First-principles data

the gas-phase ligand-exchange reaction Ti(CH3)Cl3 + SiH2I2 → Ti(CH3)Cl2I + SiH2ClI was studied in ωB97X-D3(BJ), where its internuclear separation of the reacting Ti–Cl bond in the first reactant equals 2.17 Å, its first-reactant Mayer bond order for the Ti–Cl bond that undergoes reaction equals 1.15, its Hirshfeld charge of Ti in the first reactant equals 0.45 e, its length of the reacting Si–I bond in the second reactant equals 2.41 Å, its Mayer bond order (MBO) of the reactive Si–I bond in the second reactant equals 1.18 and its Hirshfeld charge on Si in the second reactant equals 0.24 e.